DFT results

Task: estimate the PBEsol result for SnGe5Se2Te4 (No. 8).
Answer: bulk modulus B0 40 GPa

Task: estimate the PET-OMat-S+D3(BJ) (machine-learned potential) result for a sheet of delta-GaSe (P63mc) (3 layers).
Answer: energy of cleavage 0.3 J/m^2

Task: estimate the PBEsol result for As incorporated on the Si sublattice (next to 3 Pb and 1 Si) in PbSi3 (No. 160) (dopant: As, 8.33%).
Answer: unit-cell parameter a 4.077 Å, lattice constant c 20.40 Å, average bond length at the dopant site (4 nearest neighbors) 2.626 Å and change in cell volume per atom 0.957 %

Task: estimate the PBE result for α-quartz GeO2(0001) (7.7 Å thick film).
Answer: specific surface energy 0.8 J/m^2

Q: What does PBEsol give for P incorporated on the C sublattice (site 5 of 5) in Nb3Hf5C8 (No. 123) (dopant: P, 12.5%)?
A: The N(E) within ~0.4 eV of EF is 0.275 states/eV per atom.

Task: estimate the rSCAN result for Pd2LaSi2 (No. 139) (biaxially strained by +1.5% in the (001) plane).
Answer: N(E) within ~0.4 eV of EF 0.486 states/eV per atom

Q: What does PBEsol give for CrTiC2 (No. 166)?
A: The V/N is 9 A^3/atom.

Q: What does PET-OMat-S (machine-learned potential) give for ordered In0.25Al0.75As (No. 38)?
A: The V/N is 25 A^3/atom.

Q: What does PBE give for MnP-type PdSi(001) (6.2 Å thick film)?
A: The N(E) within ~0.2 eV of EF is 0.470 states/eV per atom.

Q: What does PBEsol give for Cd incorporated on the Ni sublattice in ilmenite-type NiMnO3 (1/8 substitution)?
A: The total spin magnetic moment of the cell is 9.999 μ_B and the largest single-site spin moment (m_max) is 2.535 μ_B.

Task: estimate the r2SCAN result for chalcopyrite InAgSe2(110) (8.6 Å thick film).
Answer: nearest-neighbor distance averaged over all atoms 2.565 Å, extent of the slab's atomic coordinates along the surface normal 7.503 Å and shortest interatomic distance d_min 2.496 Å

Task: estimate the LDA result for a sheet of InBr (Cmcm) (3 layers).
Answer: ionization energy 4.8 eV

Task: estimate the WC result for TiSi2-type TiGe2.
Answer: N(E) within ~0.2 eV of EF 0.374 states/eV per atom

Task: estimate the LDA result for PbSnO2 (P4mm).
Answer: V/N 18 A^3/atom

Q: What does HSE06 give for w-BN(10-10) (No. 186) (8.8 Å thick film)?
A: The electron affinity is 2.0 eV.
As measured, BN (cubic, F-43m) has an electron affinity of -0.3 eV.

Task: estimate the PBEsol result for Se incorporated on the N sublattice (next to 3 In and 3 Sc) in In3Sc4N7 (No. 2) (1/14 substitution).
Answer: substitutional energy 2.8 eV

Q: What does r²SCAN+D3(BJ) give for a neutral Xe interstitial in BeBr2 (Ibam) (30-atom cell)?
A: The maximum displacement of a host atom from its unrelaxed position is 1.727 Å.

Q: What does LAK give for BiAgCs2F6 (No. 225)?
A: The computed largest gap near EF is 3.196 eV and the computed HOMO-LUMO energy gap ΔEHL is 3.196 eV.

Task: estimate the PBEsol result for a neutral vacant Mn site (site 2 of 2) in tetragonal spinel Mn3O4 (periodic cell with 28 atoms).
Answer: average nearest-neighbor outward relaxation at the defect site 0.190 Å and maximum displacement of a host atom from its unrelaxed position 0.425 Å

Task: estimate the PBE result for NbZrPb2O6 (No. 83) (remark: doubtful: it includes the strain energy of another functional's geometry).
Answer: ΔEf -2.2 eV per atom

Task: estimate the PBE result for the (110) surface of ZrCoBi (F-43m) (10.9 Å film).
Answer: ionization energy 4.0 eV

Q: What does LDA give for Al3Ni2Co(10-10) (No. 164) (10.5 Å thick film)?
A: The computed band gap Eg is 0.0 eV.

Task: estimate the PBE result for Al incorporated on the Si sublattice (4-fold site) in cubic Si3N4 (1/12 substitution).
Answer: computed largest gap near EF 3.390 eV and computed HOMO-LUMO energy gap ΔEHL 0.000 eV
Experiment gives undoped Si3N4 (γ, spinel, Fd-3m) a band gap of 5.05 eV (direct).

Task: estimate the r2SCAN result for Co6MgSi2Ge4 (No. 187).
Answer: ΔEf -0.2 eV per atom